PBE+D3(BJ) gives matlockite-type BaFCl (P4/nmm) (+2.4% biaxial strain in the (001) plane) an elastic strain energy of 4.682 meV per atom and a mean in-plane stress (negative in compression) of 1.248 GPa.

PBE+D3(BJ) gives SiS2 (P21/c) (+0.5% biaxial strain in the (100) plane) an elastic strain energy of 0.223 meV per atom and a mean in-plane stress (negative in compression) of 0.316 GPa.

PET-OMAD-S (machine-learned potential) predicts that MgPb2TeO6 (Fm-3m) (+1.5% biaxial strain in the (001) plane) has an elastic strain energy of 4.089 meV per atom and a mean in-plane stress (negative in compression) of 3.237 GPa.

PET-MAD-S 1.6 (machine-learned potential) predicts that HfN$_6$Ta$_3$Zr$_2$ (Pmm2) (-1% (010) biaxial strain) has an elastic strain energy of 3.614 meV per atom and a mean in-plane stress (negative in compression) of -5.327 GPa.

r2SCAN meta-GGA gives Al$_2$As$_3$In (P3m1) (-3% (0001) biaxial strain, out-of-plane dimension fixed) an elastic strain energy of 25.36 meV per atom and a mean in-plane stress (negative in compression) of -5.840 GPa.

r2SCAN meta-GGA predicts that ordered KTa$_{0.5}$Nb$_{0.5}$O$_3$ (R3m) (-3% (11$\bar{2}$0) biaxial strain) (remark: doubtful) has an elastic strain energy of 26.96 meV per atom.

rigid-ion Morse (force field) predicts that ordered Mg$_{0.5}$Zn$_{0.5}$O (Cm) (+2% (100) biaxial strain) has an elastic strain energy of 3.334 meV per atom and a mean in-plane stress (negative in compression) of 1.905 GPa.

PET-OMAD-S (machine-learned potential) gives NSTa$_2$ (Amm2) ([010] axis strained uniaxially by -1.2%) an elastic strain energy of 1.384 meV per atom and a tension-positive uniaxial stress of -2.673 GPa.

DFT (PBEsol) gives C$_3$GeSi$_3$Sn (C2) (+1.5% (001) biaxial strain) an elastic strain energy of 5.275 meV per atom and a mean in-plane stress (negative in compression) of 4.136 GPa.

rigid-ion Morse (force field) predicts that GeSi2O6 (C2) (+2% uniaxial strain along [001]) has an elastic strain energy of 1.267 meV per atom and a tension-positive uniaxial stress of 1.457 GPa.

PBE+D3(BJ) predicts that Pt$_3$S$_2$Se$_4$ (C2/m) (-1.6% (001) biaxial strain) has an elastic strain energy of 5.987 meV per atom and a mean in-plane stress (negative in compression) of -3.143 GPa.

DFT (PBE) gives ordered Hf$_{0.25}$Zr$_{0.25}$Ti$_{0.5}$O$_2$ (I$\bar{4}$) (+2.4% (001) biaxial strain) (remark: doubtful) an elastic strain energy of 15.99 meV per atom.

r²SCAN+D3(BJ) gives ordered Hf$_{0.6}$Zr$_{0.4}$STe (P3m1) (+0.5% (0001) biaxial strain) an elastic strain energy of 0.388 meV per atom and a mean in-plane stress (negative in compression) of 0.522 GPa.

SevenNet-0 (machine-learned potential) predicts that C$_2$Ca$_3$Sn$_2$Zr$_3$ (P$\bar{4}$m2) (+0.5% (100) biaxial strain) has an elastic strain energy of 0.454 meV per atom and a mean in-plane stress (negative in compression) of 0.676 GPa.

DFT (PBEsol) gives Mo$_3$Te$_3$Tl (P6$_3$/m) (-1.5% (10$\bar{1}$0) biaxial strain) an elastic strain energy of 4.929 meV per atom and a mean in-plane stress (negative in compression) of -2.077 GPa.

PET-MAD-S 1.6+D3(BJ) (machine-learned potential) gives Al1 Cl3 (C2/m, monoclinic) (-0.75% biaxial strain in the (001) plane) an elastic strain energy of 0.843 meV per atom and a mean in-plane stress (negative in compression) of -0.830 GPa.

PET-OMAD-S+D3(BJ) (machine-learned potential) predicts that ordered W$_{0.5}$Mo$_{0.5}$S$_2$ (P$\bar{6}$m2) ([0001] axis strained uniaxially by +1%) has an elastic strain energy of 0.468 meV per atom and a tension-positive uniaxial stress of 0.896 GPa.

DFT-LDA predicts that N$_2$OSiTi (P2$_1$) (+3% (001) biaxial strain) has an elastic strain energy of 13.13 meV per atom and a mean in-plane stress (negative in compression) of 5.313 GPa.

MACE-MPA-0+D3(BJ) (machine-learned potential) gives CaO$_4$Zn$_3$ (Amm2) (+2% (010) biaxial strain, out-of-plane dimension fixed) an elastic strain energy of 8.915 meV per atom and a mean in-plane stress (negative in compression) of 4.921 GPa.

SCAN predicts that GePd$_6$Si$_2$ (P$\bar{6}$) ([0001] axis strained uniaxially by +2%) has an elastic strain energy of 1.237 meV per atom and a tension-positive uniaxial stress of 1.536 GPa.

PET-OMAD-S (machine-learned potential) gives H$_3$KNb (Pm$\bar{3}$m) (-2% (111) biaxial strain) an elastic strain energy of 2.082 meV per atom and a mean in-plane stress (negative in compression) of -1.605 GPa.

DFT (PBEsol) gives chalcopyrite BeSiN2 (I-42d) (+2.4% uniaxial strain along [001], other dimensions held) an elastic strain energy of 5.724 meV per atom and a tension-positive uniaxial stress of 9.542 GPa.

GFN1-xTB (tight binding) predicts that GaP (R$\bar{3}$m) (+3.6% (0001) biaxial strain) has an elastic strain energy of 18.28 meV per atom and a mean in-plane stress (negative in compression) of 3.151 GPa.

GFN1-xTB (tight binding) predicts that CuPt-ordered In$_{0.5}$Ga$_{0.5}$P (R3m) (+1.5% (0001) biaxial strain) has an elastic strain energy of 4.532 meV per atom and a mean in-plane stress (negative in compression) of 1.950 GPa.